Calculated properties

[a learned potential, quasi-harmonic to first order, on a structure that the potential relaxed and DFT didn't] antiperovskite Sc3InN: mean linear thermal expansion at 300 K by a learned potential = 8.3 10⁻⁶/K, mean linear thermal expansion from 300 to 1000 K by a learned potential = 9.3 10⁻⁶/K, mean Grüneisen parameter at 300 K by a learned potential = 1.40, thermal pressure coefficient at 300 K by a learned potential = 2.88 MPa/K, thermal expansion along a at 300 K by a learned potential = 8.3 10⁻⁶/K, thermal expansion along b at 300 K by a learned potential = 8.3 10⁻⁶/K